{"compound": "a free-standing (112) film of 3 cation layers cut from tetragonal (P42/nmc) Hf0.5Zr0.5O2", "system": "indexed on a 3.6 × 3.6 × 5.2 Å cell, Hf and Zr in alternate planes, bare, held to its symmetry", "method": "r2SCAN+rVV10", "remark": "not checked against measurements", "bulk energy of the parent phase with respect to monoclinic P21/c bulk [meV per cation]": 94.9}
{"compound": "a free-standing (111) film of 3 cation layers cut from polar orthorhombic (Pca21) HfO2", "system": "polar axis c, in-plane lattice relaxed, with areas as cut, bare", "method": "r2SCAN on r2SCAN+rVV10 geometries", "remark": "not checked against measurements", "bulk energy of the parent phase with respect to monoclinic P21/c bulk [meV per cation]": 61.7, "electron potential energy in vacuum outside the positive polar surface minus that outside the negative one [eV]": -1.39}